Simulation summary

HgZn$_5$Se$_3$Te$_3$ in P3m1 / r2SCAN / unit cell dimension a 4.218 Å / lattice parameter c 20.80 Å